DFT results

| formula | space group | system | experiment | method | remark | result |
|---|---|---|---|---|---|---|
| rhombohedral Ni2Sb3 | R-3c | - | - | PBEsol+DMFT at 600 K with a fixed double counting | - | proportion of states on the magnetic ions at the poorer edge of the DMFT band gap, defined as 0 if the gap is absent or set by a broad band 0.00 % |
| tetragonal ordered Ba0.5Ca0.5Te2 | I422 | - | - | r²SCAN | - | crystal density 5.30 g/cc; signed distance to the hull of all other phases (positive above) 75 meV/atom; cohesive energy per atom 3.48 eV/atom |
| tetragonal YNi4P2 | P42/mnm | - | - | r²SCAN | - | crystal density 7.19 g/cc; signed distance to the hull of all other phases (positive above) 9 meV/atom; cohesive energy per atom 5.07 eV/atom; N(EF) 0.72 per eV per atom |
| (101) tetragonal GdCoC surface | P42/mmc | - | - | r²SCAN | - | surface energy per unit area 1.7 J m-2 |
| (131) monoclinic titanium sesquisulfide surface | C2/m | - | - | r²SCAN | - | vacuum work function 4.5 eV |
| (10-12) hexagonal BaAgP surface | P63/mmc | - | - | r²SCAN | - | VBM depth below vacuum 3.0 eV |
| rhombohedral Zr2Mn3Ni | R-3m | - | - | r²SCAN | - | total magnetic moment per atom 1.2 μB per atom |
| (310) tetragonal Mg4VO5 surface | I4/m | - | - | r2SCAN+U | - | surface energy per unit area 1.1 J m-2 |
| (010) orthorhombic BaGd2NiO5 surface | Immm | - | - | r2SCAN+U | - | surface energy per unit area 1.0 J m-2 |
| hexagonal FeCo3Ni3 | P63/m | - | - | r²SCAN | - | mean atomic volume 11 Å³ per atom |
| monoclinic aluminium niobate | - | - | - | r²SCAN | - | r2SCAN full-QHA average linear CTE at 300 K 3.5 ×10⁻⁶ K⁻¹; r²SCAN fraction of the positive part of CTE(300 K) compensated by modes with γi < 0 13 % |
| tetragonal LiTiO2 | I41/amd | - | - | PBEsol+DMFT at 600 K with a fixed double counting | - | proportion of states on the magnetic ions at the poorer edge of the DMFT band gap, defined as 0 if the gap is absent or set by a broad band 0.00 % |
| triclinic Cu2ZnSiTe2Se2 | P1 | - | - | r2SCAN+rVV10 | - | E_f -0.3 eV/atom |
| (101) tetragonal Zr4TaAl3 surface | I4/mcm | - | - | r²SCAN | - | surface energy per unit area 2.0 J m-2 |
| rhombohedral ZnSn(BO3)2 | R-3 | - | - | r²SCAN | - | compression modulus 170 GPa |
| tetragonal ordered Cd0.8Zn0.2S | I-4 | - | - | r2SCAN+rVV10 | - | shear modulus G 19 GPa; modulus of elasticity 52 GPa |
| cubic calcium titanium oxide | - | - | CaTiO3 (Pnma): formation enthalpy = -1660.6 kJ/mol (298 K) | r²SCAN | - | E_f -3.4 eV/atom |
| (201) monoclinic MnCoSi2 surface | P21 | nonmagnetic calculation | - | GGA-PBEsol | - | surface energy per unit area 2.6 J m-2 |
| Mn5Si3-type Zr5Si3 | P63/mcm | - | - | r2SCAN, harmonic | - | r2SCAN frequency of the lowest optical mode at Γ (negative values denote imaginary frequencies) 101 cm-1; frequency of the top phonon branch at Γ at the r2SCAN level, ignoring LO-TO splitting 366 cm-1; min. cell-doubling phonon freq. (r2SCAN, imaginary as negative) 76 cm-1; r2SCAN most negative phonon frequency (0 if no imaginary modes) 0 cm-1; ω_max (r2SCAN) 366 cm-1; r2SCAN phonon frequency averaged over all modes 214 cm-1 |
| cubic Rb2KInF6 | Fm-3m | - | - | r²SCAN | - | compression modulus 38 GPa |
| monoclinic Co3ZnB2 | C2/m | - | - | r²SCAN | - | E_f -0.2 eV/atom |
| (001) orthorhombic barium orthosilicate surface | - | - | - | r²SCAN | - | VBM depth below vacuum 3.9 eV |
| orthorhombic NbCrCo | Amm2 | - | - | r²SCAN | the magnetic order is undecided | total magnetic moment per atom 0.6 μB per atom |
| monoclinic SrLaNiRuO6 | Pc | - | - | r2SCAN+rVV10 | - | compression modulus 169 GPa |
| hexagonal V2PdN | P63/mmc | - | - | r²SCAN | - | mean atomic volume 12 Å³ per atom |
| orthorhombic Sc3IrO | Cmcm | - | - | r²SCAN | - | total magnetic moment per atom 0.0 μB per atom |
| trigonal Fe2Co3Al | P-3m1 | - | - | GGA-PBEsol | - | shear modulus G 109 GPa; modulus of elasticity 278 GPa |
| orthorhombic ordered Cs0.75Na0.25Pb | Cmcm | - | - | r²SCAN | - | E_f -0.4 eV/atom |
| orthorhombic Mn6Co5Ga | Cmmm | - | - | r²SCAN | - | shear modulus G 100 GPa; modulus of elasticity 246 GPa |
| tetragonal Ti4VBi2 | I4/mcm | - | - | r²SCAN | - | mean atomic volume 21 Å³ per atom |
| A-type lanthana | - | - | formation enthalpy = -1793 kJ/mol (A-type (hexagonal), 298.15 K, combustion calorimetry) | r²SCAN | - | E_f -3.7 eV/atom |
| BaS4O13 | C2/c | - | - | r²SCAN | - | compression modulus 22 GPa |